Computed values

formula & symmetry & system & method & result \\
\hline
ordered Hf$_{0.75}$Ti$_{0.25}$N & #221 & +1% uniaxial strain along [111] & SevenNet-l3i5 (machine-learned potential) & mean atomic volume 11.3 Å3/atom \\
Cd$_3$SeTe$_2$ & #44 & +0.75% biaxial strain in the (001) plane & bond-order (force field) & ΔE vs. the undeformed cell 0.625 meV atom⁻¹; average in-plane stress (tensile positive) 0.382 GPa \\
NbAlCoNi & #47 & - & GGA-PBEsol & mean atomic volume 12.8 Å3/atom \\
Na$_2$PbO$_2$ & #15 & - & revPBE & calculated E$_g$ (direct) 2.026 eV \\
zinc-blende SnC & #216 & - & GGA-PBE & density ρ 6.628 g/cm³; mean nearest-neighbor separation 2.199 Å; a-axis lattice constant 5.079 Å; Sn-site bond length averaged over the 4 nearest neighbours 2.199 Å \\
Ga$_4$P$_3$N & #215 & - & PET-MAD-S 1.6 (machine-learned potential) & formation energy from the elements -0.39 eV per atom \\
Nb2TiWO8 & Cm & -0.75% uniaxial strain along [001] & GGA-PBEsol & mean atomic volume 12.4 Å3/atom \\
Pt3TeSSe4 & - & sheet & HSE06@PBE & calculated energy gap 1.59 eV \\